First-principles data

Q: What does r²SCAN+rVV10 give for an antimony-on-tellurium substitution (SbTe) (site 6 of 7) in Nb₂W₂SeTe₇ [P3m1, #156] (sublattice concentration 1/21)?
A: The a-axis length is 3.581 Å, the cell parameter along the c axis is 27.97 Å, the mean dopant–neighbour distance over the 3 closest atoms is 2.880 Å and the relative change in volume per atom is -0.233 %.

Q: What does r2SCAN meta-GGA give for a silicon-on-aluminum substitution (SiAl) (next to 1 Al) in Ca₅Al₄ [C2/m, #12] (sublattice concentration 1/16)?
A: The a-axis length is 11.07 Å, the lattice parameter b is 4.795 Å, the cell parameter along the c axis is 10.78 Å, the ⟨d_NN⟩ at the dopant site is 2.540 Å and the relative change in volume per atom is -0.969 %.